Simulation summary

r2SCAN+SOC run on monoclinic ScHf2Co4Si4 (C2/m), Nb on the Hf site, 1 in every 6 substituted finished: N(E) within ~0.4 eV of EF = 0.588 states/eV per atom
HSE06 hybrid DFT run on monoclinic SrTeF6 (100) surface (C2/m), 8.9 Å slab finished: calculated bandgap energy = 6.21 eV